{"compound": "F₆MnSn", "space_group": "P-1", "method": "vdW-DF2", "calculated band gap [eV]": 0.86}